Computed values

At the PBEsol level, Br1 F2 Rb1 (P6_3/mmc) shows a calculated band gap of 2.85 eV. At the RS-DDH level, AlNbO4 (P21/c) (on the lattice of ScNbO4) shows a calculated band gap of 3.45 eV.